{"formula": "ZnMnO3", "sg": "#148", "xc": "HSE", "E_form [eV atom⁻¹]": -1.62}